Simulation summary

Q: What does DFT (LDA) give for LaPd2Pt3 in P6/mmm?
A: The density ρ is 14.66 g/cm³, the formation energy with respect to competing phases is -9 meV/atom and the density of states at the Fermi energy is 0.70 per eV per atom.

Task: estimate the hybrid DFT (HSE06) result for Y2CrSbO7 in Imma.
Answer: calculated energy band gap 3.50 eV